Simulation summary

When CaNiSi3 (space group I4mm) is calculated with r2SCAN meta-GGA, the ε_2^inter(0.5 eV) is 64, the ε_2^inter(0.75 eV) is 42, the ε_2^inter(1 eV) is 40, the ε_2^inter(1.25 eV) is 26, the ε_2^inter(1.5 eV) is 17 and the ε_2^inter(2 eV) is 16.
When Sc2Zr2Ir3 (space group R-3m) is calculated with r2SCAN meta-GGA, the bulk modulus B_0 is 154 GPa.